Computed values

Formula	Space group	Method	Result
thorium monosulfide (ThS)	Fm-3m	r2SCAN meta-GGA	ε_2^inter(0.5 eV) 23; ε_2^inter(0.75 eV) 11; ε_2^inter(1 eV) 69; ε_2^inter(1.25 eV) 25; ε_2^inter(1.5 eV) 12; ε_2^inter(2 eV) 4.8
Sc2N	R-3m	r2SCAN meta-GGA	ε_2^inter(0.5 eV) 17; ε_2^inter(0.75 eV) 20; ε_2^inter(1 eV) 14; ε_2^inter(1.25 eV) 19; ε_2^inter(1.5 eV) 14; ε_2^inter(2 eV) 7.5
Ca3Ag4Au4	Immm	r2SCAN meta-GGA	ε_2^inter(3 eV) 4.3; ε_2^inter(5 eV) 4.8
TlNiAtO6	P312	r²SCAN+U	ε_2^inter(3 eV) 3.6; ε_2^inter(5 eV) 4.0
CaY2Ag2	P4/mbm	r2SCAN meta-GGA	ε_2^inter(3 eV) 4.3; ε_2^inter(5 eV) 4.2
Cu2SnSe2S	Cmc2_1	r2SCAN meta-GGA	ε_2^inter(3 eV) 6.2; ε_2^inter(5 eV) 7.4
BaCa5Ag6	Cmmm	r2SCAN meta-GGA	ε_2^inter(0.5 eV) 59; ε_2^inter(0.75 eV) 16; ε_2^inter(1 eV) 6.5; ε_2^inter(1.25 eV) 5.3; ε_2^inter(1.5 eV) 6.5; ε_2^inter(2 eV) 9.5
IrPdB	P2_1/m	r2SCAN meta-GGA	ε_2^inter(3 eV) 12; ε_2^inter(5 eV) 8.8
Sr2CuZn6Al	R-3m	r2SCAN meta-GGA	ε_2^inter(3 eV) 10; ε_2^inter(5 eV) 3.7
MoCrNiRu	Pmmm	r2SCAN meta-GGA	ε_2^inter(0.5 eV) 84; ε_2^inter(0.75 eV) 83; ε_2^inter(1 eV) 80; ε_2^inter(1.25 eV) 65; ε_2^inter(1.5 eV) 54; ε_2^inter(2 eV) 42
Sr3Ag9Ga2	Immm	r2SCAN meta-GGA	ε_2^inter(3 eV) 4.1; ε_2^inter(5 eV) 4.0
Pd4AgSb	C2/m	r2SCAN meta-GGA	ε_2^inter(3 eV) 10; ε_2^inter(5 eV) 5.9